Simulation summary

calcium titanium oxide (Ca3Ti2O7) [#36] by r²SCAN => flatness of the equilibrium crystal shape 1.03, area fraction of the dominant facet family in the Wulff shape 29 %, weighted surface energy γ̄ (Wulff shape) 1.09 J/m²
Zr6Nb2O17 [C2] by r²SCAN => flatness of the equilibrium crystal shape 1.16, degree of sphericity of the equilibrium crystal habit 0.917
ordered In0.5Ga0.5N [#26] by r²SCAN => flatness of the equilibrium crystal shape 1.12, weighted surface energy γ̄ (Wulff shape) 1.741 J/m², formation energy of a 5 nm nanoparticle -0.153 eV atom⁻¹
Ag2HgGeTe2Se2 [#5] by r2SCAN+rVV10 => flatness of the equilibrium crystal shape 1.167, weighted surface energy γ̄ (Wulff shape) 0.38 J/m²
wurtzite-stannite Cu2ZnGeS4 by r2SCAN+rVV10 => flatness of the equilibrium crystal shape 1.3, weighted surface energy γ̄ (Wulff shape) 0.576 J/m²
ordered In0.5Ga0.5As0.5P0.5 [#25] by r2SCAN+rVV10 => flatness of the equilibrium crystal shape 1.05, degree of sphericity of the equilibrium crystal habit 0.92
wurtzite CdTe [P63mc] by r2SCAN+rVV10 => flatness of the equilibrium crystal shape 1, weighted surface energy γ̄ (Wulff shape) 0.39 J/m²
cesium tin sulfide (CsSn4S8) [#166] by r²SCAN => flatness of the equilibrium crystal shape 1.932, Wulff shape elongation 1
Pb2SiO6 [#15] by r²SCAN => flatness of the equilibrium crystal shape 1.38, area fraction of the dominant facet family in the Wulff shape 42 %, weighted surface energy γ̄ (Wulff shape) 0.46 J/m², formation energy of a 5 nm nanoparticle -1.424 eV atom⁻¹
ordered InAs0.25P0.75 [#38] by r2SCAN+rVV10 => flatness of the equilibrium crystal shape 1
yttrium manganese sulfide (Y2MnS4) [#36] by r2SCAN+rVV10 => flatness of the equilibrium crystal shape 1.051, weighted surface energy γ̄ (Wulff shape) 0.84 J/m²
ordered Ga0.5Al0.5As0.5P0.5 [#160] by r2SCAN+rVV10 => flatness of the equilibrium crystal shape 1, weighted surface energy γ̄ (Wulff shape) 1.01 J/m²
cesium copper niobium telluride (CsCu2NbTe4) [#33] by r2SCAN+rVV10 => flatness of the equilibrium crystal shape 2.09, area fraction of the dominant facet family in the Wulff shape 43 %, weighted surface energy γ̄ (Wulff shape) 0.344 J/m², formation energy of a 5 nm nanoparticle -0.486 eV atom⁻¹
Zr(HPO4)2 [I41cd] by r²SCAN (remark: with most of the surface rearranged) => flatness of the equilibrium crystal shape 1, area fraction of the dominant facet family in the Wulff shape 43 %, weighted surface energy γ̄ (Wulff shape) 0.74 J/m², formation energy of a 5 nm nanoparticle -2.360 eV atom⁻¹
LiGaSe2 [Pna21] by r2SCAN+rVV10 => flatness of the equilibrium crystal shape 1.12, weighted surface energy γ̄ (Wulff shape) 0.58 J/m²
ordered CdTe0.2S0.8 [#156] by r2SCAN+rVV10 => flatness of the equilibrium crystal shape 1, weighted surface energy γ̄ (Wulff shape) 0.515 J/m², formation energy of a 5 nm nanoparticle -0.576 eV atom⁻¹
scandium chromium oxide (ScCrO3) [#161] by r²SCAN => flatness of the equilibrium crystal shape 1
Bi7O6F9 [Aem2] by r²SCAN => flatness of the equilibrium crystal shape 1.07, area fraction of the dominant facet family in the Wulff shape 36 %
mercury antimonide (HgSb2) [#98] by r2SCAN+rVV10 => flatness of the equilibrium crystal shape 1, Wulff shape elongation 1.18, degree of sphericity of the equilibrium crystal habit 0.93, formation energy of a 5 nm nanoparticle 0.161 eV atom⁻¹